{"compound": "Hg3S2Cl2", "space_group": "Cmcm", "lab value": "Hg3S2Cl2 (γ (kenhsuite), orthorhombic): density = 6.82 g/cm³ (metastable phase, from X-ray cell)", "method": "r²SCAN", "mass density [g/cm3]": 6.40, "energy relative to competing phases [meV atom⁻¹]": 20, "cohesion energy [eV atom⁻¹]": 1.94}
{"compound": "CsKCoO3 (cesium potassium cobalt oxide)", "space_group": "P2_1/m, monoclinic", "method": "r2SCAN+U", "mass density [g/cm3]": 3.85, "energy relative to competing phases [meV atom⁻¹]": 25}